First-principles data

Compound	Symmetry	Case	Theory	Remark	Result
TaNi3Si5	Imm2	-	MACE-MPA-0 (machine-learned potential)	-	mean atomic volume 14.1 Å3/atom
In3GaAl4SbAs7	Pm	biaxially strained by +2.4% in the (100) plane	DFT-PBEsol	-	ΔE vs. the undeformed cell 8.998 meV/atom; average in-plane normal stress (+ tensile, − compressive) 2.307 GPa
Ir3Si2	P-3m1	biaxially strained by -2% in the (0001) plane	DFT (LDA)	-	D(E) averaged from about 0.2 eV below to about 0.2 eV above EF 0.204 states/eV per atom; ΔE vs. the undeformed cell 12.97 meV/atom; average in-plane normal stress (+ tensile, − compressive) -7.069 GPa
SnHfMoS6	P3m1	-	M06-SX	-	computed bandgap 0.00 eV
Ta5Nb3	P4/mmm	biaxially strained by -0.75% in the (001) plane	DFT-PBEsol	doubtful	ΔE vs. the undeformed cell 1.703 meV/atom
Sr2Bi2S7	Imma	-	SevenNet-0 (machine-learned potential)	-	min. optical phonon freq. at Γ (imag. as negative) -159.5 cm⁻¹
Co2PdCu2	C2/m	-	PBEsol+DMFT	-	computed bandgap 0.00 eV
Pb3SiSe	Imma	-	DFT-HSE06	-	computed bandgap 0.00 eV